DFT results

low-density amorphous structure of InGaZnO<sub>4</sub> at 4.75 grams per cubic centimetre, O atom (bonded to 2 In and 1 Zn; 3.91 Å from the defect) at an O vacancy (charge 0; the missing O was bonded to 2 In and 1 Ga; nearest metals Ga at 1.4 Å, In at 1.7 Å, In at 2.3 Å, Ga at 3.3 Å and Zn at 3.8 Å) by r²SCAN (remark: such values missed their lab check; a learned potential made the glass) => C_Q(¹⁷O) 4.10 MHz, asymmetry parameter η of the electric field gradient tensor 0.63